* Ag2ZnSiS4 [Pc]: an optimally tuned hybrid (PBE-based, with a spin-orbit correction) calculated excess of the least direct gap over the band gap, by the optimally tuned hybrid 0.10 eV
* M-fergusonite NbSmO4: an optimally tuned hybrid (PBE-based) (remark: 4f levels left out) calculated excess of the least direct gap over the band gap, by the optimally tuned hybrid 0.10 eV, tuned share of exact exchange at short range 23.6 %, spread of the Wannier function that it's tuned on 1.11 Å²